{"compound": "In₃GaSe₃S", "space_group": "P3m1", "system": "-1.5% (0001) biaxial strain", "method": "PET-MAD-S 1.6+D3(BJ) (machine-learned potential)", "elastic strain energy [meV/atom]": 3.735, "mean in-plane stress (negative in compression) [GPa]": -1.514}
{"compound": "TiWO₅", "space_group": "Amm2", "system": "+2.4% (001) biaxial strain", "method": "PET-OMat-S (machine-learned potential)", "elastic strain energy [meV/atom]": 22.49, "mean in-plane stress (negative in compression) [GPa]": 10.63}
{"compound": "AgAlMo₂O₈", "space_group": "P2", "system": "-3% (001) biaxial strain", "method": "MACE-MPA-0 (machine-learned potential)", "elastic strain energy [meV/atom]": 11.92, "mean in-plane stress (negative in compression) [GPa]": -5.773}
{"compound": "ZrSnS₂Se₂", "system": "2D sheet, under an in-plane biaxial strain of -0.5%", "method": "PBE", "elastic strain energy [meV/atom]": 0.551, "average in-plane stress (tensile positive) [N/m]": -0.365}
{"compound": "Pt₃Sb", "space_group": "I4/mmm", "system": "applied [100]–[001] shear of +0.75%", "method": "PBEsol", "elastic strain energy [meV/atom]": 0.168, "shear stress [GPa]": 0.418}
{"compound": "Na₂SiO₃", "space_group": "Cmc2₁", "system": "(010) biaxial strain, ε∥ = +2%, ε⊥ = 0", "method": "WC", "elastic strain energy [meV/atom]": 4.551, "mean in-plane stress (negative in compression) [GPa]": 2.684}
{"compound": "NbMo₇N₈", "space_group": "P3m1", "system": "-3% strain along [0001], no Poisson relaxation", "method": "SevenNet-l3i5 (machine-learned potential)", "elastic strain energy [meV/atom]": 19.03, "uniaxial tensile stress (negative in compression) [GPa]": -19.71}
{"compound": "Sc₂GaAlO₆", "space_group": "Cm", "system": "-3% strain along [010], no Poisson relaxation", "method": "PBEsol", "elastic strain energy [meV/atom]": 10.40, "uniaxial tensile stress (negative in compression) [GPa]": -10.50}
{"compound": "SnSiO₄", "space_group": "C2", "system": "(010) biaxial strain, ε∥ = +3%, ε⊥ = 0", "method": "MACE-MPA-0 (machine-learned potential)", "elastic strain energy [meV/atom]": 4.894, "mean in-plane stress (negative in compression) [GPa]": 1.263}
{"compound": "H2PbAlO2F3", "space_group": "P-1", "system": "+2.4% biaxial strain in the (001) plane, other dimensions held", "method": "PBE", "elastic strain energy [meV/atom]": 3.762, "mean in-plane stress (negative in compression) [GPa]": 2.100}
{"compound": "C54 TiSi₂", "system": "(001) biaxial strain, ε∥ = +2.25%, ε⊥ = 0", "method": "PET-OMAD-S (machine-learned potential)", "elastic strain energy [meV/atom]": 12.69, "mean in-plane stress (negative in compression) [GPa]": 6.228}
{"compound": "YAH (YAlO₃)", "system": "-2.4% strain along [11̄00], no Poisson relaxation", "method": "MACE-MPA-0+D3(BJ) (machine-learned potential)", "elastic strain energy [meV/atom]": 5.266, "uniaxial tensile stress (negative in compression) [GPa]": -6.024}
{"compound": "rock-salt LiCl", "space_group": "Fm-3m", "system": "-1.6% uniaxial strain along [001]", "method": "PBE", "elastic strain energy [meV/atom]": 0.585, "uniaxial tensile stress (negative in compression) [GPa]": -0.706}
{"compound": "TiVO₄", "space_group": "Pnc2", "system": "-2.4% (100) biaxial strain", "method": "MACE-MPA-0 (machine-learned potential)", "elastic strain energy [meV/atom]": 11.81, "mean in-plane stress (negative in compression) [GPa]": -7.747}
{"compound": "In₂Ga₂As₃P", "space_group": "P3m1", "system": "+3% (101̄0) biaxial strain", "method": "PBE", "elastic strain energy [meV/atom]": 16.10, "mean in-plane stress (negative in compression) [GPa]": 3.201}
{"compound": "Ga₃AlN₄", "space_group": "Pmc2₁", "system": "+3% strain along [100], no Poisson relaxation", "method": "GFN1-xTB (tight binding)", "elastic strain energy [meV/atom]": 6.033, "uniaxial tensile stress (negative in compression) [GPa]": 4.858}
{"compound": "4H-SiC", "space_group": "P6₃mc", "system": "(0001) biaxial strain, ε∥ = +2.4%, ε⊥ = 0", "method": "PBEsol", "elastic strain energy [meV/atom]": 21.02, "mean in-plane stress (negative in compression) [GPa]": 13.18}
{"compound": "SnO", "space_group": "Pmn21", "system": "+0.75% shear strain between [001] and [100]", "method": "PET-MAD-S 1.6+D3(BJ) (machine-learned potential)", "elastic strain energy [meV/atom]": 0.068, "shear stress [GPa]": 0.169}
{"compound": "Ga₂AlP₃", "space_group": "P3m1", "system": "uniaxial strain ε = +2% along [0001]", "method": "GFN1-xTB (tight binding)", "elastic strain energy [meV/atom]": 3.230, "uniaxial tensile stress (negative in compression) [GPa]": 2.350}
{"compound": "Tl2ClI", "space_group": "Amm2", "system": "-1.6% biaxial strain in the (001) plane", "method": "rev-vdW-DF2", "elastic strain energy [meV/atom]": 2.669, "mean in-plane stress (negative in compression) [GPa]": -0.720}
{"compound": "In₂Ga₂Se₃Te", "space_group": "Cm", "system": "+3% (100) biaxial strain", "method": "PET-OMAD-S+D3(BJ) (machine-learned potential)", "elastic strain energy [meV/atom]": 12.63, "mean in-plane stress (negative in compression) [GPa]": 2.453}
{"compound": "WMoS₂Se₂", "space_group": "P3m1", "system": "uniaxial strain ε = +1% along [112̄0]", "method": "GFN1-xTB (tight binding)", "elastic strain energy [meV/atom]": 0.872, "uniaxial tensile stress (negative in compression) [GPa]": 1.517}
{"compound": "HfZr₃N₄", "space_group": "P6̄m2", "system": "-2.25% (0001) biaxial strain", "method": "PET-OMat-S (machine-learned potential)", "elastic strain energy [meV/atom]": 20.86, "mean in-plane stress (negative in compression) [GPa]": -12.55}
{"compound": "t-ZrO₂", "system": "uniaxial strain ε = +1% along [100]", "method": "PBEsol", "elastic strain energy [meV/atom]": 0.744, "uniaxial tensile stress (negative in compression) [GPa]": 2.317}